Formula, Space group, System, Functional, Remark, Photon energy at which absorption reaches 1 per μm [eV]
Hg3AsSe4Br, P63mc, -, "r2SCAN+rVV10 with independent particles and HSE06's gap, where absorption reaches 1 per μm", "by direct transitions alone, 0.28 eV above the indirect gap", 2.19
SbSeBr (antimony selenobromide), Pnma, -, "r2SCAN+rVV10 with independent particles and HSE06's gap, where absorption reaches 1 per μm", "by direct transitions alone, 0.37 eV above the indirect gap", 2.26
BaSrTh2N4, P-6m2, "gap: HSE06, wavelength: 589, thickness: 500", "r2SCAN+rVV10 with independent particles and HSE06's gap, where absorption reaches 1 per μm", "by direct transitions alone, 0.24 eV above the indirect gap", 1.73
Ca(N3)2 (calcium azide), Fddd, "gap: own, wavelength: 589, thickness: 500", "r2SCAN with independent particles and r2SCAN's gap, where absorption reaches 1 per μm", -, 4.45